We ran HSE06 on r2SCAN geometries on an O atom (bonded to 2 In and 1 Ga; 3.90 Å from the defect) at an O vacancy with one H 3.9 Å away (charge -1; as H on metal; the missing O was bonded to 2 Ga and 1 Zn; the metals nearest to the vacant site are Ga at 1.3 Å, Ga at 2.1 Å, In at 2.1 Å, Ga at 3.3 Å and Ga at 3.4 Å) in amorphous In-Ga-Zn-O (In:Ga:Zn = 1:2:1) (remark: such values missed their lab check; a learned potential made the glass; metals trap two of the electrons, and in HSE06 such forms are almost never as stable as charge +1) and found that its ¹⁷O quadrupolar coupling constant C_Q is 5.66 MHz.

We ran LAK on r2SCAN geometries on an O atom (bonded to 1 In and 2 Ga; 3.29 Å from the defect) at interstitial H (charge -1; as H on metal; nearest metals Ga at 1.6 Å, In at 2.1 Å, Ga at 3.0 Å, Ga at 3.0 Å and Ga at 3.3 Å) in amorphous InGaO_x (In/Ga = 1/5) (remark: such values missed their lab check; a learned potential made the glass; usually not the lowest form at this charge) and found that its ¹⁷O quadrupolar coupling constant C_Q is 5.90 MHz.

When an O atom (bonded to 2 In and 1 Ga; 3.79 Å from the defect) at an O vacancy holding one H (charge -1; as H on metal; the missing O was bonded to 2 In and 2 Ga; nearest metals In at 1.8 Å, Ga at 2.0 Å, In at 2.1 Å, Ga at 2.5 Å and Ga at 3.7 Å) in amorphous InGaO_x (In/Ga = 1/2) is calculated with LAK on r2SCAN geometries (remark: such values missed their lab check; a learned potential made the glass; metals trap two of the electrons, and in HSE06 such forms are almost never as stable as charge +1), the ¹⁷O quadrupolar coupling constant C_Q is 5.62 MHz.

We ran LAK on r2SCAN geometries on an O atom (bonded to 2 In, 1 Ga and 1 Zn; 2.86 Å from the defect) at an O vacancy holding one H (charge +1; as H on metal; the missing O was bonded to 2 Ga and 1 Zn; nearest metals Ga at 1.7 Å, Zn at 2.1 Å, Ga at 2.8 Å, Zn at 2.9 Å and In at 3.4 Å) in amorphous In-Ga-Zn-O (In:Ga:Zn = 2:1:2) (remark: such values missed their lab check; a learned potential made the glass; includes a lasting rearrangement of the glass) and found that its ¹⁷O quadrupolar coupling constant C_Q is 2.67 MHz.

When an O atom (bonded to 4 In at 2.08 to 2.43 Å) in amorphous In-Ga-Zn oxide (In:Ga:Zn = 2:3:1) (defect-free, quenched sample 5) is calculated with HSE06 on r2SCAN geometries (remark: such values missed their lab check; a learned potential made the glass), the ¹⁷O quadrupolar coupling constant C_Q is 2.95 MHz.

When an O atom (bonded to 2 In and 1 Zn at 1.90 to 2.10 Å) in amorphous In-Ga-Zn oxide (In:Ga:Zn = 3:2:1) (defect-free, quenched sample 6) is calculated with DFT-r2SCAN (remark: such values missed their lab check; a learned potential made the glass), the ¹⁷O quadrupolar coupling constant C_Q is 4.47 MHz and the quadrupolar asymmetry is 0.78.

When an O atom (bonded to 4 In; 2.56 Å from the defect) at an O vacancy holding two H (charge 0; as two H on metals; the missing O was bonded to 4 In; nearest metals In at 2.2 Å, In at 2.2 Å, In at 2.2 Å, In at 2.4 Å and In at 3.7 Å) in amorphous InGaO_x (In/Ga = 3/1) is calculated with HSE06 on r2SCAN geometries (remark: such values missed their lab check; a learned potential made the glass), the ¹⁷O quadrupolar coupling constant C_Q is -1.84 MHz.

We ran DFT-r2SCAN on an O atom (bonded to 2 In and 1 Ga at 1.86 to 2.18 Å) in amorphous In-Ga oxide (In:Ga = 1:1) (defect-free, quenched sample 6) (remark: such values missed their lab check; a learned potential made the glass) and found that its ¹⁷O quadrupolar coupling constant C_Q is 5.61 MHz and its quadrupolar asymmetry is 0.20.

We ran LAK on r2SCAN geometries on an O atom (of a hydroxyl; neighbours Ga at 1.91 Å (which has 4 O), Zn at 2.02 Å (4 O); H at 0.984 Å; 0.98 Å from the defect) at interstitial H (charge +1; as a hydroxyl; nearest metals Ga at 2.5 Å, Zn at 2.5 Å, Zn at 2.8 Å, Ga at 3.0 Å and Zn at 3.3 Å) in amorphous GaZnO_x (Ga/Zn = 1/2) (remark: such values missed their lab check; a learned potential made the glass; includes a lasting rearrangement of the glass) and found that its ¹⁷O quadrupolar coupling constant C_Q is 7.00 MHz and its quadrupolar asymmetry is 0.59.

We ran DFT-r2SCAN on an O atom (bonded to 4 In; to 3 In and 1 Zn without the defect; 2.11 Å from the defect) at an O vacancy holding one H (charge -1; as H on metal; the missing O was bonded to 2 In and 2 Zn; nearest metals Zn at 2.1 Å, Zn at 2.2 Å, In at 2.5 Å, In at 2.5 Å and In at 3.2 Å) in amorphous InZnO_x (In/Zn = 2/1) (remark: such values missed their lab check; a learned potential made the glass; the structure isn't a minimum in HSE06; it may ionize in a larger cell; metals trap two of the electrons, and in HSE06 such forms are almost never as stable as charge +1; includes a lasting rearrangement of the glass) and found that its ¹⁷O quadrupolar coupling constant C_Q is 5.10 MHz and its quadrupolar asymmetry is 0.42.

When an O atom (bonded to 2 Ga and 1 Zn at 1.80 to 1.98 Å) in amorphous In-Ga-Zn-O (In:Ga:Zn = 1:4:1) (defect-free, quenched sample 3) is calculated with HSE06 on r2SCAN geometries (remark: such values missed their lab check; a learned potential made the glass), the ¹⁷O quadrupolar coupling constant C_Q is -5.04 MHz.

When an O atom (bonded to 2 In and 2 Zn at 2.00 to 2.21 Å) in amorphous In-Zn oxide (In:Zn = 1:5) (defect-free, quenched sample 5) is calculated with HSE06 on r2SCAN geometries (remark: such values missed their lab check; a learned potential made the glass), the ¹⁷O quadrupolar coupling constant C_Q is 2.42 MHz.

When an O atom (bonded to 1 In and 2 Ga at 1.85 to 2.08 Å) in amorphous InGaO_x (In/Ga = 2/1) (defect-free, quenched sample 5) is calculated with DFT-r2SCAN (remark: such values missed their lab check; a learned potential made the glass), the ¹⁷O quadrupolar coupling constant C_Q is 4.39 MHz and the quadrupolar asymmetry is 0.51.

We ran LAK on r2SCAN geometries on an O atom (bonded to 3 In; 3.00 Å from the defect) at an O vacancy (charge 0; the missing O was bonded to 3 In; nearest metals In at 1.8 Å, In at 2.0 Å, In at 2.6 Å, In at 3.5 Å and In at 3.8 Å) in a-In$_{2}$O$_{3}$ (remark: such values missed their lab check; a learned potential made the glass; the structure isn't a minimum in HSE06) and found that its ¹⁷O quadrupolar coupling constant C_Q is 4.99 MHz.

When an O atom (neighbours Ga at 1.86 Å (which has 4 O), Zn at 2.00 Å (4 O), In at 2.17 Å (6 O), In at 2.57 Å (4 O); 3.58 Å from the defect) at an O vacancy holding one H (charge -1; as H on metal; the missing O was bonded to 1 In and 2 Zn; nearest metals Zn at 1.2 Å, In at 1.8 Å, Zn at 2.0 Å, Zn at 3.2 Å and Zn at 3.3 Å) in amorphous In-Ga-Zn-O (In:Ga:Zn = 2:1:3) is calculated with HSE06 on r2SCAN geometries (remark: such values missed their lab check; a learned potential made the glass; it may ionize in a larger cell; metals trap two of the electrons, and in HSE06 such forms are almost never as stable as charge +1), the ¹⁷O quadrupolar coupling constant C_Q is 2.32 MHz and the quadrupolar asymmetry is 0.35.

We ran DFT-r2SCAN on an O atom (neighbours Ga at 1.82 Å (which has 4 O), Zn at 1.93 Å (4 O), Zn at 1.97 Å (3 O); 3.02 Å from the defect) at interstitial H (charge -1; as H on metal; nearest metals Zn at 1.6 Å, Zn at 1.8 Å, Ga at 2.8 Å, Zn at 2.9 Å and Zn at 2.9 Å) in amorphous GaZnO_x (Ga/Zn = 1/1) (remark: such values missed their lab check; a learned potential made the glass; usually not the lowest form at this charge; the sign means little, as η is near 1) and found that its ¹⁷O quadrupolar coupling constant C_Q is 4.21 MHz and its quadrupolar asymmetry is 0.93.

We ran HSE06 on r2SCAN geometries on an O atom (bonded to 3 Ga and 1 Zn; to 2 Ga and 1 Zn without the defect; 3.60 Å from the defect) at interstitial H (charge -1; as a hydroxyl; nearest metals Ga at 2.2 Å, Ga at 2.2 Å, Zn at 2.4 Å, Ga at 2.9 Å and Ga at 3.1 Å) in amorphous GaZnO_x (Ga/Zn = 2/1) (remark: such values missed their lab check; a learned potential made the glass; metals trap two of the electrons; the sign means little, as η is near 1) and found that its ¹⁷O quadrupolar coupling constant C_Q is 2.03 MHz.

When an O atom (bonded to 2 In and 1 Zn at 1.89 to 2.13 Å) in amorphous In-Ga-Zn-O (In:Ga:Zn = 1:1:2) (defect-free, quenched sample 8) is calculated with DFT-r2SCAN (remark: such values missed their lab check; a learned potential made the glass), the ¹⁷O quadrupolar coupling constant C_Q is 3.85 MHz and the quadrupolar asymmetry is 0.71.

We ran DFT-r2SCAN on an O atom (neighbours Ga at 1.94 Å (which has 4 O), Zn at 1.97 Å (4 O), Zn at 2.06 Å (4 O), Zn at 2.13 Å (4 O); 2.93 Å from the defect) at an O vacancy holding one H (charge +1; as H on metal; the missing O was bonded to 1 Ga and 2 Zn; nearest metals Ga at 1.8 Å, Zn at 2.1 Å, Zn at 2.8 Å, Zn at 3.2 Å and Zn at 3.3 Å) in amorphous In-Ga-Zn-O (In:Ga:Zn = 1:1:4) (remark: such values missed their lab check; a learned potential made the glass) and found that its ¹⁷O quadrupolar coupling constant C_Q is 2.70 MHz and its quadrupolar asymmetry is 0.44.

When an O atom (bonded to 3 In and 1 Ga; to 2 In and 1 Ga without the defect; 2.80 Å from the defect) at an O vacancy (charge 0; the missing O was bonded to 4 In; nearest metals In at 2.0 Å, In at 2.1 Å, In at 2.2 Å, In at 2.6 Å and Ga at 3.5 Å) in amorphous In-Ga-Zn oxide (In:Ga:Zn = 3:1:2) is calculated with DFT-r2SCAN (remark: such values missed their lab check; a learned potential made the glass; includes a lasting rearrangement of the glass), the ¹⁷O quadrupolar coupling constant C_Q is -3.16 MHz and the quadrupolar asymmetry is 0.48.

We ran DFT-r2SCAN on an O atom (bonded to 3 In and 1 Zn; 3.63 Å from the defect) at an O vacancy (charge +2; the missing O was bonded to 3 In and 1 Zn; nearest metals In at 2.2 Å, In at 2.3 Å, Zn at 2.7 Å, In at 2.7 Å and In at 3.4 Å) in amorphous In-Zn oxide (In:Zn = 5:1) (remark: such values missed their lab check; a learned potential made the glass; the sign means little, as η is near 1) and found that its ¹⁷O quadrupolar coupling constant C_Q is -1.04 MHz and its quadrupolar asymmetry is 0.95.

We ran HSE06 on r2SCAN geometries on an O atom (bonded to 1 In and 3 Zn; 3.48 Å from the defect) at an O vacancy holding one H (charge -1; as H on metal; the missing O was bonded to 4 Zn; nearest metals Zn at 1.7 Å, Zn at 1.7 Å, Zn at 1.9 Å, Zn at 2.3 Å and Zn at 3.2 Å) in amorphous InZnO_x (In/Zn = 1/2) (remark: such values missed their lab check; a learned potential made the glass; it may ionize in a larger cell; metals trap two of the electrons, and in HSE06 such forms are almost never as stable as charge +1) and found that its ¹⁷O quadrupolar coupling constant C_Q is 4.96 MHz.

We ran LAK on r2SCAN geometries on an O atom (bonded to 2 In and 1 Zn; 2.99 Å from the defect) at an O vacancy with one H 4.0 Å away (charge -1; as H on metal; the missing O was bonded to 4 In; the metals nearest to the vacant site are In at 1.7 Å, In at 1.9 Å, In at 2.0 Å, Zn at 3.7 Å and Ga at 3.8 Å) in amorphous In-Ga-Zn oxide (In:Ga:Zn = 4:1:1) (remark: such values missed their lab check; a learned potential made the glass; metals trap two of the electrons, and in HSE06 such forms are almost never as stable as charge +1) and found that its ¹⁷O quadrupolar coupling constant C_Q is 5.17 MHz.

When an O atom (bonded to 1 In and 3 Zn; 3.02 Å from the defect) at an O vacancy holding one H (charge -1; as H on metal; the missing O was bonded to 2 In and 2 Zn; nearest metals Zn at 2.0 Å, In at 2.0 Å, Zn at 2.2 Å, In at 2.4 Å and Zn at 3.1 Å) in amorphous In-Ga-Zn-O (In:Ga:Zn = 5:1:6) is calculated with HSE06 on r2SCAN geometries (remark: such values missed their lab check; a learned potential made the glass; it may ionize in a larger cell; metals trap two of the electrons, and in HSE06 such forms are almost never as stable as charge +1), the ¹⁷O quadrupolar coupling constant C_Q is -1.99 MHz.